First-principles data

Q: What does optB88-vdW//rev-vdW-DF2 give for CH3OH adsorbed at Rh(111) with 2.5 nm⁻² of pre-adsorbed Me-amd (1.57 nm² cell, Me-amd: N,N'-dimethylacetamidinate) (remark: the same calculation in rev-vdW-DF2 missed its lab check on clean surfaces)?
A: The binding energy to the surface (negative if bound) is -0.84 eV.

Q: What does optB88-vdW//rev-vdW-DF2 give for Al(CH3)3 adsorbed on Mo(110) precovered with 2.3 acac per nm² (1.75 nm² cell, acac: acetylacetonate) (remark: the same calculation in rev-vdW-DF2 missed its lab check on clean surfaces; the layer has a lower arrangement that the search missed)?
A: The binding energy to the surface (negative if bound) is -0.93 eV.

Q: What does rev-vdW-DF2//r²SCAN+rVV10 give for H2O2 adsorbed on GaN(0001), with NH2 on three in four of the top Ga atoms and NH3 on the rest (coverage 0.95 per nm², intact) (remark: not checked against measurements; the slab has an unscreened polarization field)?
A: The ΔE_ads (negative means binding) is -0.43 eV.